Within r²SCAN, dysprosium indium telluride (Dy2InTe) (No. 123) (spin-restricted) is found to have a formation energy per atom of -0.98 eV atom⁻¹.

Within r²SCAN, K2Ge2Si2O7 (No. 164) is found to have a formation energy per atom of -2.38 eV atom⁻¹.